{"formula": "ordered K1.5Li0.5PbO3", "sg": "C2/m, monoclinic", "xc": "r2SCAN+rVV10", "mass density [g cm⁻³]": 6.04, "E_coh [eV/atom]": 3.82}
{"formula": "L21 Ir2MnSi", "xc": "PBE", "mass density [g cm⁻³]": 14.21, "formation energy ΔE_cp relative to the most competing phases [meV/atom]": 160, "E_coh [eV/atom]": 6.13, "Fermi-level density of states [per eV per atom]": 0.38}
{"formula": "RhSi", "sg": "Pnma, orthorhombic", "case": "NSP calculation", "xc": "r2SCAN", "mass density [g cm⁻³]": 7.96, "E_coh [eV/atom]": 5.90, "Fermi-level density of states [per eV per atom]": 0.27, "measured": "RhSi (MnP type, Pnma): density 8.071 g/cm³ (X-ray density)"}
{"formula": "AuClTe", "sg": "P21/m, monoclinic", "xc": "r2SCAN+D4", "mass density [g cm⁻³]": 7.20, "formation energy ΔE_cp relative to the most competing phases [meV/atom]": 60}
{"formula": "ordered PdSe0.5S1.5", "sg": "Cc, monoclinic", "xc": "optB86b-vdW", "mass density [g cm⁻³]": 5.23}
{"formula": "Ga2SiTe", "sg": "I-42d", "xc": "PBE", "mass density [g cm⁻³]": 4.59, "formation energy ΔE_cp relative to the most competing phases [meV/atom]": 35, "E_coh [eV/atom]": 3.21}
{"formula": "H7Mg2Mn", "sg": "Fmm2, orthorhombic", "xc": "r2SCAN", "mass density [g cm⁻³]": 2.53, "E_coh [eV/atom]": 2.51}
{"formula": "Be2FeNiSi", "sg": "I4mm, tetragonal", "xc": "r2SCAN", "mass density [g cm⁻³]": 5.72, "formation energy ΔE_cp relative to the most competing phases [meV/atom]": 93, "E_coh [eV/atom]": 4.58, "Fermi-level density of states [per eV per atom]": 0.24}
{"formula": "spinel Cr2CuTe4", "xc": "PBE", "mass density [g cm⁻³]": 6.39, "formation energy ΔE_cp relative to the most competing phases [meV/atom]": -30, "E_coh [eV/atom]": 3.27, "Fermi-level density of states [per eV per atom]": 0.40, "measured": "density 6.67 g/cm³ (spinel)"}
{"formula": "InAlSi2O6", "sg": "P-1", "xc": "r2SCAN", "mass density [g cm⁻³]": 3.08, "E_coh [eV/atom]": 5.99}
{"formula": "KO8P2Ru", "sg": "C2/m, monoclinic", "xc": "r2SCAN", "mass density [g cm⁻³]": 3.29, "formation energy ΔE_cp relative to the most competing phases [meV/atom]": -4, "E_coh [eV/atom]": 5.05}
{"formula": "AsCl2H4P", "sg": "P1, triclinic", "xc": "r2SCAN+D4", "mass density [g cm⁻³]": 2.16, "formation energy ΔE_cp relative to the most competing phases [meV/atom]": 128}
{"formula": "Ni3SiH", "sg": "Pm-3m", "xc": "r2SCAN", "mass density [g cm⁻³]": 7.72, "formation energy ΔE_cp relative to the most competing phases [meV/atom]": 46, "E_coh [eV/atom]": 4.50, "Fermi-level density of states [per eV per atom]": 0.72}
{"formula": "P2Sc3", "sg": "Pnma, orthorhombic", "xc": "r2SCAN", "mass density [g cm⁻³]": 3.46, "formation energy ΔE_cp relative to the most competing phases [meV/atom]": -24, "E_coh [eV/atom]": 5.20, "Fermi-level density of states [per eV per atom]": 0.51}
{"formula": "P2NBr7", "sg": "C2/m", "xc": "r2SCAN+rVV10", "mass density [g cm⁻³]": 3.32, "formation energy ΔE_cp relative to the most competing phases [meV/atom]": 33, "E_coh [eV/atom]": 2.57}
{"formula": "Cl6Mn2Rh", "sg": "Pnnm, orthorhombic", "xc": "r2SCAN+rVV10", "mass density [g cm⁻³]": 3.68, "formation energy ΔE_cp relative to the most competing phases [meV/atom]": 82, "E_coh [eV/atom]": 3.60}
{"formula": "FeVMoO7", "sg": "P-1", "xc": "r2SCAN+U", "mass density [g cm⁻³]": 3.63}
{"formula": "Cs2HgZnF6", "sg": "R-3m", "xc": "r2SCAN", "mass density [g cm⁻³]": 6.36, "formation energy ΔE_cp relative to the most competing phases [meV/atom]": 13, "E_coh [eV/atom]": 3.34}
{"formula": "HNiO2", "sg": "Fdd2, orthorhombic", "xc": "r2SCAN", "mass density [g cm⁻³]": 5.26, "E_coh [eV/atom]": 4.23, "Fermi-level density of states [per eV per atom]": 0.172, "measured": "HNiO2 (β): density 4.6 g/cm³"}
{"formula": "Ba2P2Zn", "sg": "Ibam, orthorhombic", "xc": "PBE", "mass density [g cm⁻³]": 4.63, "E_coh [eV/atom]": 3.30}
{"formula": "NiSi3Ti3", "sg": "C2/m, monoclinic", "xc": "r2SCAN", "mass density [g cm⁻³]": 4.81, "formation energy ΔE_cp relative to the most competing phases [meV/atom]": 28, "E_coh [eV/atom]": 5.47, "Fermi-level density of states [per eV per atom]": 0.58}
{"formula": "double perovskite AlO6SbSr2", "xc": "r2SCAN", "mass density [g cm⁻³]": 5.94, "formation energy ΔE_cp relative to the most competing phases [meV/atom]": -39}
{"formula": "TeZn", "sg": "C2/c, monoclinic", "xc": "PBE", "mass density [g cm⁻³]": 6.00, "formation energy ΔE_cp relative to the most competing phases [meV/atom]": 189, "E_coh [eV/atom]": 2.04, "measured": "TeZn (F-43m): density 5.636 g/cm³ (300 K), cohesive energy 2.4 eV per atom"}
{"formula": "B2K3O12Ta3", "sg": "P-62m, hexagonal", "xc": "r2SCAN", "mass density [g cm⁻³]": 5.54, "formation energy ΔE_cp relative to the most competing phases [meV/atom]": -17, "E_coh [eV/atom]": 6.51, "measured": "density 5.61 g/cm³ (single crystal, measured density)"}
{"formula": "HoPt4Sb", "sg": "F-43m, cubic", "xc": "r2SCAN", "mass density [g cm⁻³]": 16.15, "formation energy ΔE_cp relative to the most competing phases [meV/atom]": 197, "Fermi-level density of states [per eV per atom]": 0.37}
{"formula": "CaCu4In", "sg": "F-43m, cubic", "xc": "r2SCAN", "mass density [g cm⁻³]": 7.32, "formation energy ΔE_cp relative to the most competing phases [meV/atom]": 22, "E_coh [eV/atom]": 3.53, "Fermi-level density of states [per eV per atom]": 0.45}
{"formula": "PbSn2F6", "sg": "P-1", "xc": "r2SCAN", "mass density [g cm⁻³]": 5.43, "formation energy ΔE_cp relative to the most competing phases [meV/atom]": 27, "E_coh [eV/atom]": 4.06}
{"formula": "N2ScTi", "sg": "I41/amd, tetragonal", "xc": "PBE", "mass density [g cm⁻³]": 4.82, "E_coh [eV/atom]": 6.79, "Fermi-level density of states [per eV per atom]": 0.34}
{"formula": "Ba2CrF6", "sg": "P-1, triclinic", "xc": "r2SCAN+U", "mass density [g cm⁻³]": 5.26, "formation energy ΔE_cp relative to the most competing phases [meV/atom]": 47}
{"formula": "BeCN2", "sg": "Cmc21, orthorhombic", "xc": "r2SCAN", "mass density [g cm⁻³]": 2.70, "E_coh [eV/atom]": 5.84}
{"formula": "CrNbI6", "sg": "P-31m", "xc": "r2SCAN+rVV10", "mass density [g cm⁻³]": 5.17, "formation energy ΔE_cp relative to the most competing phases [meV/atom]": 63, "E_coh [eV/atom]": 2.98}
{"formula": "MgNaSb", "sg": "P4/nmm, tetragonal", "xc": "r2SCAN", "mass density [g cm⁻³]": 3.41, "formation energy ΔE_cp relative to the most competing phases [meV/atom]": -118, "E_coh [eV/atom]": 2.44}